DFT results

DFT-r2SCAN gives Ba6Ru2ON6 [R-3, #148] a volume scaling exponent of the magnetic moment of 0.32 and a bulk modulus (K) of 57.5 GPa.
DFT-r2SCAN gives NbFeCo [Imma, #74] a volume scaling exponent of the magnetic moment of 1.32 and a bulk modulus (K) of 177 GPa.
DFT-r2SCAN predicts that Ti3PdPt2In2Al [Amm2, #38] has a volume scaling exponent of the magnetic moment of 0.29 and a bulk modulus (K) of 147 GPa.
DFT-r2SCAN predicts that ordered MnNiGe0.25Si0.75 [Pm, #6] has a volume scaling exponent of the magnetic moment of 0.76 and a bulk modulus (K) of 146 GPa.
DFT-r2SCAN gives Mn3Fe4 [I4/mmm, #139] a volume scaling exponent of the magnetic moment of 0.86 and a bulk modulus (K) of 94.9 GPa.
DFT-r2SCAN gives Ni2MnGa [I4/mmm, #139] a volume scaling exponent of the magnetic moment of 0.52 and a bulk modulus (K) of 165 GPa. When Ni2MnGa (L2_1, Fm-3m) is measured, the bulk modulus is 146 GPa.
DFT-r2SCAN predicts that Ti2Cu2In [P4/mbm, #127] has a volume scaling exponent of the magnetic moment of 1.34 and a bulk modulus (K) of 127 GPa.
DFT-r2SCAN gives Ti2ZnIn [P4/mmm, #123] a volume scaling exponent of the magnetic moment of 0.74 and a bulk modulus (K) of 105 GPa.
r2SCAN+rVV10 gives Gd3SiI3 [I4132, #214] a volume scaling exponent of the magnetic moment of 0.12 and a bulk modulus (K) of 36.4 GPa.
r2SCAN+U gives NiMn3(PO4)4 [Pm] a volume scaling exponent of the magnetic moment of 0.23 and a bulk modulus (K) of 66.8 GPa.
DFT-r2SCAN gives CaCo4In6 [I-42m, #121] a volume scaling exponent of the magnetic moment of 0.94 and a bulk modulus (K) of 80.0 GPa.
DFT-r2SCAN predicts that MnPd5 [P-62m, #189] has a volume scaling exponent of the magnetic moment of 0.15 and a bulk modulus (K) of 167 GPa.